1. bare (110)-oriented Mo, band of the symmetric C-H stretch of CH3 bonded to three Mo (one mode per cell) at the reacting site before the step Me* + H* → CH4 (earlier: CH4 dissociates at a bond to H), 1.1 nm² per periodic cell: rev-vdW-DF2 mean length of the stretching bonds 1.130 Å
2. Al (space group Fm-3m, No. 225), Mn-Ti pair (Mn on Al's site and Ti on Al's site), AFM pair configuration, d = 2.89 Å vs 2.82 Å on the ideal lattice, 4 host neighbors in common, 108-site cell: DFT (r2SCAN) magnetic moment of Mn 3.26 μB, magnetic moment of Ti 0.36 μB
3. amorphous Si3N4 with F and NH surface densities of 4.3 and 4.3 nm⁻², respectively, etch step (*N)SiF3 + CH3F(g) → *N(CH3) + SiF4(g) (CH3F breaking the last Si-N back bond; once the site has reacted with 2 HF), initial coordination shell of the reacting Si: 3 F at 1.57, 1.58 and 1.58 Å plus 1 N at 1.67 Å, scissile bond 1.67 Å, supercell area 1.16 nm²: HSE06-D3(BJ)//r²SCAN+rVV10 (remark: its edge-sharing tetrahedra may be unusually reactive; one patch of a glass that a learned potential made; one site of one small amorphous model; the surface is metastable, as it has a lower form) calculated gap of the thin slab with its surface states (after the step, with any gaseous product gone) 5.06 eV, highest occupied level of the slab (after the step, with any gaseous product gone, relative to vacuum) -6.40 eV, lowest unoccupied level of the slab (after the step, with any gaseous product gone, relative to vacuum) -1.34 eV
4. hydroxylated wurtzite ZnO(10-10) with 3.0 terminal OH, 3.0 bridging OH and 3.0 H2O per nm², O atom (in C9H21O3Ti; bonded to C and Ti; accepting an H bond from O; one of 3 alike) of the adsorbed product of the step O-H* + Ti(OiPr)4 → O-Ti(OiPr)3* + iPrOH, 0.75 nm⁻² coverage: r²SCAN on r²SCAN+rVV10 geometries (remark: the product may have lower forms) Bader charge of O (ground state) -1.21 e, Bader charge of O (with the core hole, counting its charge) -0.72 e, adsorbate's gain of Bader electrons with the core hole (which overstates the charge transfer) 0.19, range of the initial-state O 1s shifts over the like atoms (highest less lowest) 0.10 eV
5. substitutional Zr at a site 3.9 Å below the Pd(100) surface: BEEF-vdW on rescaled rev-vdW-DF2 geometries (remark: the same calculation in rev-vdW-DF2 missed its lab check on pure metals) substitution energy (Zr taken from solid Zr, Pd returned to solid Pd) -3.88 eV
6. lone V ad-atom on Ag(111): r²SCAN+rVV10 (remark: this method missed its lab check on barriers) hopping diffusion barrier in the easiest direction 0.038 eV
7. GaAs (110) surface, otherwise clean, reaction Al(CH3)2* → AlCH3* + CH3* (decomposition of an adsorbed fragment; the group's CH3 moves to a surface Ga atom that is bonded to its site, and its Al atom bonds to a surface As atom that is two bonds from its site) at two bonded surface atoms (Ga-CH3 and As-Al(CH3)2), in-plane supercell area 1.35 nm²: r²SCAN+rVV10 (remark: the surface rearranged as it relaxed) zero-point correction to the activation barrier (from the start of the path) 0.01 eV
8. defect complex V_O + 2 H near the heterointerface of an amorphous SiO2 film on amorphous InGaZnO4, z = 5.6 Å into amorphous SiO2, with z = 0 at interface 2: HISS (remark: one site in one model; the passivant doesn't stay bonded at the defect; includes a wider rearrangement of the stack; an unsure charge correction; its depth differs with its charge; the same calculation in HSE06 missed its lab check) transition level above valence band of amorphous InGaZnO4 (+4/0) 3.22 eV
9. amorphous indium gallium oxide with an atomic In:Ga ratio of 2:1, O atom (bonded to 2 In and 2 Ga; 2.58 Å from the defect) at an O vacancy (charge 0; the missing O was bonded to 1 In and 2 Ga; nearest metals Ga at 1.5 Å, In at 2.1 Å, Ga at 2.1 Å, In at 3.0 Å and In at 3.5 Å): LAK on r²SCAN geometries (remark: such values missed their lab check; a learned potential made the glass) quadrupole coupling C_Q of ¹⁷O -2.12 MHz
10. gaseous SnH3Ph, name: trihydrido(phenyl)tin: binary-encounter-Bethe (BEB) theory on G0W0 levels//ωB97X-D3(BJ) (remark: not checked against measurements) total electron-impact ionization cross section at 10 eV 0.237 Å², total electron-impact ionization cross section at 12 eV 1.18 Å², total electron-impact ionization cross section at 15 eV 3.75 Å², total electron-impact ionization cross section at 20 eV 8.25 Å², total electron-impact ionization cross section at 30 eV 14.4 Å², total electron-impact ionization cross section at 50 eV 18.8 Å²
11. shorted ferroelectric capacitor with P4mm PbZr0.5Ti0.5O3(001) meeting the terminal Co plane of CoAl(001) at both interfaces, 17 cation planes thick, ending in PbO, ordered alloy, CsCl-type CoAl strained to fit the film, abrupt single-domain model: spin-polarized r²SCAN+rVV10 on geometries relaxed without spin (remark: the same calculation in r2SCAN+rVV10 missed its lab check; sensitive to spin; includes any change in the interface's bonding) change in the electron barrier on polarization switching (pointing away from the electrode minus toward it) 0.25 eV
12. Si(100)-(2×1), with one OH and one H on each dimer, and every OH on the same side of the row, Si atom (in a molecule with no bond to the surface; bonded to N and 3 C; one of 2 alike) of intact adsorbed SiMe3(NHSiMe3), coverage 0.85 per nm²: PBEsol ΔSCF on r²SCAN+rVV10 geometries (remark: not checked against measurements; the surface is metastable, as it has a lower form) core-level Si 2p3/2 binding-energy shift (relative to Si bonded to N and 3 C in gaseous SiMe3(NHSiMe3)) -0.85 eV
13. a free-standing (111) film of 5 cation layers cut from polar orthorhombic (Pca21) Hf0.5Zr0.5O2, polar axis c, Hf and Zr in alternate planes, with 2 × (O replaced by NH) on each face per 45 Å² cell: r²SCAN+rVV10 (remark: not checked against measurements) change from the bulk in the spacing between cation layers 2 and 3 (counted from the polarization's positive face) 0.4 %, change from the bulk in the spacing between cation layers 3 and 4 (counted from the polarization's positive face) -0.5 %, change from the bulk in the spacing between cation layers 4 and 5 (counted from the polarization's positive face) -0.2 %
14. Cl at the (20-21)[1-210] symmetric tilt grain boundary in hcp Ru, most stable site, one solute atom per 0.72 nm²: DFT (r2SCAN) shortest Cl-Ru distance from the solute 2.28 Å, Bader charge of the Cl solute -0.50 e, Voronoi volume of the Cl solute 14.8 Å³
15. MgF2(110), reaction Mg(THF)2* + 2 F* → Mg vacancy + MgF2(THF)2(g) at a top Mg atom (originally bonded to 5 F), 1.58 nm² slab cell: rev-vdW-DF2//r²SCAN+rVV10 (remark: not checked against measurements; a state may be metastable) desorption energy of the etch product 4.26 eV
16. boundary diffusion of Mg along the Σ5 (001) TGB in face-centered cubic Cu: RPBE (remark: the same calculation in r2SCAN missed its lab check) segregation energy from its most stable site in bulk Cu (negative if bound) -0.41 eV